Computed values

Q: What does PBEsol give for Ta-site Y in Ta₃Sn (Pm3̄n) (substitution level 1/24)?
A: The electronic density of states near the Fermi level (within about 0.4 eV) is 0.980 states/eV per atom.

Q: What does r2SCAN+SOC give for Al-site Zn (8-fold site) in LaPt₄Al₃ (R3̄m) (substitution level 1/21)?
A: The electronic density of states near the Fermi level (within about 0.4 eV) is 0.284 states/eV per atom.

Task: estimate the HSE06 result for a neutral W monovacancy (site 2 of 3) in VW₅N₆ (P6̄m2) (simulation box of 48 atoms).
Answer: electronic density of states near the Fermi level (within about 0.4 eV) 0.310 states/eV per atom

Task: estimate the PBEsol result for a neutral N interstitial in Hf4ZrC4N (R3m) (40-atom cell).
Answer: electronic density of states near the Fermi level (within about 0.4 eV) 0.158 states/eV per atom

Q: What does r2SCAN+rVV10 give for Ba₆PtAs₂ (P1̄)?
A: The electronic density of states near the Fermi level (within about 0.4 eV) is 0.642 states/eV per atom.

Q: What does LDA give for a neutral Ni vacancy (13-fold site) in Ni6BSi2 (P31m) (27-atom cell)?
A: The electronic density of states near the Fermi level (within about 0.4 eV) is 0.479 states/eV per atom.

Task: estimate the HSE06 result for Sr substituting for Ca (8-fold site) in Ca3Ir2Si4 (C2/m) (1 in 9).
Answer: electronic density of states near the Fermi level (within about 0.4 eV) 0.329 states/eV per atom

Q: What does vdW-DF3-opt1 give for the neutral O interstitial in ZrPd₉Sb₂ (P4/mmm) (simulation box of 24 atoms)?
A: The electronic density of states near the Fermi level (within about 0.4 eV) is 0.436 states/eV per atom.

Q: What does r2SCAN give for a neutral Al vacancy in AlNbCN (P3m1) (36-atom cell)?
A: The electronic density of states near the Fermi level (within about 0.4 eV) is 0.320 states/eV per atom.

Task: estimate the r2SCAN+D3(BJ)-ATM+SOC result for S-site N (site 1 of 2) in 4Hb-tantalum disulfide (substitution level 1/24).
Answer: electronic density of states near the Fermi level (within about 0.4 eV) 0.508 states/eV per atom

Task: estimate the optB88-vdW result for Se substituting for N in δ′-NbN (P63/mmc) (1 in 18).
Answer: electronic density of states near the Fermi level (within about 0.4 eV) 0.236 states/eV per atom

Task: estimate the LDA result for Pd-site Pt in Y₃Pd₂Sn₃ (P31m) (substitution level 1/6).
Answer: electronic density of states near the Fermi level (within about 0.4 eV) 0.509 states/eV per atom

Task: estimate the HSE06 result for neutral Ge on the Rh site (14-fold site) in Mg₂Rh₃Ge₂ (R3̄m) (simulation box of 28 atoms).
Answer: electronic density of states near the Fermi level (within about 0.4 eV) 0.239 states/eV per atom

Q: What does rMGGAC give for WPd2Ag (P4/mmm)?
A: The electronic density of states near the Fermi level (within about 0.4 eV) is 0.529 states/eV per atom.

Task: estimate the r2SCAN+SOC result for La₅Ag₂In (I4/mcm).
Answer: electronic density of states near the Fermi level (within about 0.4 eV) 1.214 states/eV per atom

Task: estimate the HSE06 result for ScTa₅Nb₁₀C₈ (P3m1) (pair arrangement: intermediate).
Answer: electronic density of states near the Fermi level (within about 0.4 eV) 0.311 states/eV per atom

Task: estimate the SCAN+rVV10 result for Nb-site Sn in niobium monosulfide (P3m1) (substitution level 1/18).
Answer: electronic density of states near the Fermi level (within about 0.4 eV) 0.603 states/eV per atom

Q: What does r2SCAN give for a neutral P monovacancy in Cu₇P (Fm3̄m) (simulation box of 32 atoms)?
A: The electronic density of states near the Fermi level (within about 0.4 eV) is 0.299 states/eV per atom.

Task: estimate the HSE06 result for Zr-site Hf (next to 12 Co and 4 Zr) in Zr₃Co₈In (P3m1) (11.1% Hf doping) (remark: doubtful: the cell isn't fully relaxed).
Answer: electronic density of states near the Fermi level (within about 0.4 eV) 0.388 states/eV per atom, spin polarization ratio near the Fermi energy -2.04 %, total magnetization of the cell 37.38 Bohr magnetons and maximum spin magnetic moment on a single atom 2.084 Bohr magnetons

Q: What does r2SCAN+D3(BJ) give for O-site N in Hf₂O (Pnnm) (substitution level 1/8)?
A: The electronic density of states near the Fermi level (within about 0.4 eV) is 0.350 states/eV per atom.

Task: estimate the r2SCAN result for neutral Ga on the Mg site (next to 4 Ga and 8 Mg) in Mg₆GaSn (P4/mmm) (simulation box of 32 atoms).
Answer: electronic density of states near the Fermi level (within about 0.4 eV) 0.348 states/eV per atom

Q: What does TM give for Fe5Al2Si (Fmmm)?
A: The electronic density of states near the Fermi level (within about 0.4 eV) is 0.584 states/eV per atom and the maximum spin magnetic moment on a single atom is 2.077 Bohr magnetons.

Task: estimate the r2SCAN result for CaAu₁₀Cu₂ (P1̄).
Answer: electronic density of states near the Fermi level (within about 0.4 eV) 0.264 states/eV per atom

Q: What does vdW-DF-cx give for Si-site Sn in Fe₄IrCoSi₂ (P4̄m2) (substitution level 1/8)?
A: The electronic density of states near the Fermi level (within about 0.4 eV) is 0.662 states/eV per atom, the spin polarization ratio near the Fermi energy is -20.86 %, the total magnetization of the cell is 38.18 Bohr magnetons and the maximum spin magnetic moment on a single atom is 2.678 Bohr magnetons.